Simulation summary

With r2SCAN+rVV10, we obtain for amorphous Zn50Ga27Si17Ge6 oxide (remark: a learned potential made the glass; this method failed its lab check; its conductivities tend to be low) a thermal conductivity (Allen-Feldman, 300 K) of 0.704 W m-1 K-1 and a thermal diffusivity D at room temperature of 0.286 mm²/s.
Calculations on amorphous SiGeAlOx (Si:Ge:Al = 59:24:17) with r2SCAN+rVV10 (remark: a learned potential made the glass; this method failed its lab check; its conductivities tend to be low) yield a thermal conductivity (Allen-Feldman, 300 K) of 0.773 W m-1 K-1 and a thermal diffusivity D at room temperature of 0.438 mm²/s.
Calculations on amorphous C7H3 (density 2.146 g/cm³) with r2SCAN+rVV10 (remark: a learned potential made the glass; this method failed its lab check; its conductivities tend to be low) yield a thermal conductivity (Allen-Feldman, 300 K) of 1.35 W m-1 K-1 and a thermal diffusivity D at room temperature of 0.724 mm²/s.
Calculations on amorphous Zn-In-O (cation ratio Zn:In = 63:37) with r2SCAN+rVV10 (remark: a learned potential made the glass; this method failed its lab check; its conductivities tend to be low) yield a thermal conductivity (Allen-Feldman, 300 K) of 0.747 W m-1 K-1 and a thermal diffusivity D at room temperature of 0.286 mm²/s.
With r2SCAN+rVV10, we obtain for amorphous In38Sn34W18Si10 oxide (remark: a learned potential made the glass; this method failed its lab check; its conductivities tend to be low) a thermal conductivity (Allen-Feldman, 300 K) of 0.633 W m-1 K-1 and a thermal diffusivity D at room temperature of 0.274 mm²/s.
With r2SCAN+rVV10, we obtain for amorphous Sn-In-Ga-O (cation ratio Sn:In:Ga = 38:35:27) (remark: a learned potential made the glass; this method failed its lab check; its conductivities tend to be low) a thermal conductivity (Allen-Feldman, 300 K) of 0.814 W m-1 K-1 and a thermal diffusivity D at room temperature of 0.323 mm²/s.
Calculations on amorphous Zr54Al23Sc23 oxide with r2SCAN+rVV10 (remark: a learned potential made the glass; this method failed its lab check; its conductivities tend to be low) yield a thermal conductivity (Allen-Feldman, 300 K) of 1.13 W m-1 K-1 and a thermal diffusivity D at room temperature of 0.439 mm²/s.
With r2SCAN+rVV10, we obtain for amorphous Si-Mg-O-N (cation ratio Si:Mg = 60:40, N/(N+O) = 0.51) (remark: a learned potential made the glass; this method failed its lab check; its conductivities tend to be low) a thermal conductivity (Allen-Feldman, 300 K) of 1.23 W m-1 K-1 and a thermal diffusivity D at room temperature of 0.545 mm²/s.